HfCl$_{4}$/Ru(10$\bar{1}$0), clean surface, coverage 1.09 per nm², intact by rev-vdW-DF2 -> shortest Hf-Ru bond length between adsorbate and surface 2.58 Å